First-principles data

| Formula | Space group | Method | Remark | Result |
|---|---|---|---|---|
| Ti18TaFeC20 | I4/m | r2SCAN | the magnetic order is undecided | magnetic moment 0.00 μ_B/atom |
| magnesium zirconate | R3c, #161 | r2SCAN | - | electronic part of the relative permittivity at the r²SCAN level 4.02 |
| TiAu₄ | I4/m, #87 | r2SCAN | - | magnetic moment 0.00 μ_B/atom |
| Co₂ZrAl | Fm3̄m, #225 | r2SCAN | - | density ρ 6.98 g/cm^3; formation energy with respect to competing phases -86 meV per atom; energy of cohesion 5.20 eV/atom; N(EF) 0.24 per eV per atom |